Calculated properties

formula & space group & lab value & functional & result \\
\hline
Pb2Mo2O(P2O7)2 & #2 & - & r2SCAN+U & ρ 4.40 g/cm³; energy relative to the most stable decomposition products 170 meV per atom \\
Al2Te2S & #44 & - & r2SCAN+rVV10 & ρ 3.77 g/cm³; energy relative to the most stable decomposition products 33 meV per atom; atomisation energy per atom 3.86 eV atom⁻¹ \\
CsBaBi & #129 & - & r2SCAN+rVV10 & ρ 4.93 g/cm³; atomisation energy per atom 2.74 eV atom⁻¹ \\
AlMoO3 & R-3 & - & DFT (r2SCAN) & ρ 5.83 g/cm³; energy relative to the most stable decomposition products 54 meV per atom; atomisation energy per atom 6.10 eV atom⁻¹ \\
BiNbO4 & #36 & BiNbO4 (phase not stated): density 7.297 g/cm³ (from XRD lattice parameters) & SCAN & ρ 7.09 g/cm³ \\
BiGaO3 & #7 & - & r2SCAN+rVV10 & ρ 8.45 g/cm³; energy relative to the most stable decomposition products 16 meV per atom; atomisation energy per atom 4.53 eV atom⁻¹ \\
MgPo & F-43m & MgPo (NiAs type, P63/mmc): density 6.7 g/cm³ (calculated from lattice parameters) & r2SCAN+rVV10 & ρ 5.33 g/cm³; energy relative to the most stable decomposition products -367 meV per atom; atomisation energy per atom 2.86 eV atom⁻¹ \\
VMo2N3 & #31 & - & DFT (r2SCAN) & ρ 8.29 g/cm³; energy relative to the most stable decomposition products 32 meV per atom; atomisation energy per atom 5.83 eV atom⁻¹; DOS(E_F) 0.26 per eV per atom \\
Ca2Pd2O5 & #6 & - & DFT (r2SCAN) & ρ 5.49 g/cm³; energy relative to the most stable decomposition products 54 meV per atom; atomisation energy per atom 4.72 eV atom⁻¹ \\
BaAlRhO4 & #7 & - & DFT (r2SCAN) & ρ 5.44 g/cm³; energy relative to the most stable decomposition products 123 meV per atom; atomisation energy per atom 5.53 eV atom⁻¹ \\
GaNbWO6 & Cmmm & - & DFT (r2SCAN) & ρ 7.49 g/cm³; energy relative to the most stable decomposition products 48 meV per atom; atomisation energy per atom 6.17 eV atom⁻¹ \\
CaMnHf2Se6 & C2/m & - & DFT (r2SCAN) & ρ 5.84 g/cm³; energy relative to the most stable decomposition products 30 meV per atom; atomisation energy per atom 4.88 eV atom⁻¹ \\
CuWF8 & #15 & - & r2SCAN+rVV10 & ρ 5.46 g/cm³; energy relative to the most stable decomposition products 106 meV per atom; atomisation energy per atom 4.45 eV atom⁻¹ \\
Fe6BeGa & #141 & - & DFT (PBEsol) & ρ 8.01 g/cm³; energy relative to the most stable decomposition products 60 meV per atom; DOS(E_F) 0.94 per eV per atom \\
TeI4 & #15 & TeI4 (orthorhombic, Pnma): density 5.05 g/cm³ (298 K) & r2SCAN+rVV10 & ρ 5.09 g/cm³; atomisation energy per atom 1.79 eV atom⁻¹ \\
CmPS3 & Pna21 & - & r2SCAN+rVV10 & ρ 5.82 g/cm³; energy relative to the most stable decomposition products 112 meV per atom; atomisation energy per atom 4.59 eV atom⁻¹ \\
SrAgCuSiSe4 & #82 & - & r2SCAN+rVV10 & ρ 5.34 g/cm³; energy relative to the most stable decomposition products 20 meV per atom; atomisation energy per atom 3.97 eV atom⁻¹ \\
Ga2O2(SeO3) & P-1 & - & r2SCAN+rVV10 & ρ 5.19 g/cm³; energy relative to the most stable decomposition products 10 meV per atom; atomisation energy per atom 4.50 eV atom⁻¹ \\
LaNbO & #11 & - & DFT (r2SCAN) & ρ 7.82 g/cm³; energy relative to the most stable decomposition products 64 meV per atom; atomisation energy per atom 6.38 eV atom⁻¹; DOS(E_F) 0.72 per eV per atom \\
Sc3MgPtP5 & #156 & - & r2SCAN+rVV10 & ρ 4.63 g/cm³; energy relative to the most stable decomposition products 102 meV per atom; atomisation energy per atom 5.08 eV atom⁻¹; DOS(E_F) 0.12 per eV per atom \\
LiFe3O2Cl6 & #164 & - & r2SCAN+U+rVV10 & ρ 3.11 g/cm³; energy relative to the most stable decomposition products 141 meV per atom \\
Lu2ZnO4 & Fddd & - & DFT (r2SCAN) & ρ 8.69 g/cm³; energy relative to the most stable decomposition products 137 meV per atom; atomisation energy per atom 6.16 eV atom⁻¹ \\
ZrVTe4 & Pnma & - & r2SCAN+rVV10 & ρ 6.43 g/cm³; energy relative to the most stable decomposition products 117 meV per atom; atomisation energy per atom 4.17 eV atom⁻¹; DOS(E_F) 0.52 per eV per atom \\
Fe6ScGa2Ir3O18 & #162 & - & DFT (r2SCAN) & ρ 7.10 g/cm³; energy relative to the most stable decomposition products 123 meV per atom; atomisation energy per atom 5.28 eV atom⁻¹ \\